First-principles data

Calculations on ScCoC2 [Amm2] with r²SCAN yield an elastic shear modulus of 103 GPa and an E of 263 GPa. Calculations on In3Pd2NiLu3 [P-62m] with r²SCAN yield an elastic shear modulus of 30 GPa and an E of 81 GPa. Calculations on NaBH4 [Cc] with PBE yield an elastic shear modulus of 4.9 GPa. Calculations on In2CsSbO6 [C2/m] with r²SCAN yield an elastic shear modulus of 24 GPa and an E of 63 GPa. With r²SCAN, we obtain for pyrite-type SiP2 (ISPIN = 1) an elastic shear modulus of 89 GPa and an E of 214 GPa. With r2SCAN+rVV10, we obtain for chalcopyrite CdGeAs2 an elastic shear modulus of 31 GPa and an E of 80 GPa. Experimentally, it has a shear modulus of 28 GPa and a Young's modulus of 76 GPa. Calculations on LaCo2Al3 [P6/mmm] with r²SCAN yield an elastic shear modulus of 67 GPa and an E of 164 GPa. Calculations on Ga3ZnMg2Lu3 [Amm2] with r²SCAN yield an elastic shear modulus of 60.8 GPa and an E of 143 GPa. Calculations on FeTbH3 [Pm-3m] with PBE yield an elastic shear modulus of 58 GPa and an E of 151 GPa. With r²SCAN, we obtain for NaCsS [P6_3/mmc] an elastic shear modulus of 13 GPa and an E of 32 GPa. With r²SCAN, we obtain for BeRuGe [Pnma] an elastic shear modulus of 118 GPa and an E of 293 GPa. Calculations on Zr4Ni3S8 [Cm] with r²SCAN yield an elastic shear modulus of 52 GPa and an E of 133 GPa. With r²SCAN, we obtain for CuPtRhFe [P4mm] an elastic shear modulus of 62 GPa and an E of 171 GPa. With r2SCAN+rVV10, we obtain for Be3LiNa2As3 [P3m1] an elastic shear modulus of 36 GPa and an E of 86 GPa. With r²SCAN, we obtain for InAuPdGd [F-43m] an elastic shear modulus of 13 GPa and an E of 38 GPa. With PBE, we obtain for BaNdCr2O6 [Fm-3m] an elastic shear modulus of 102 GPa and an E of 257 GPa.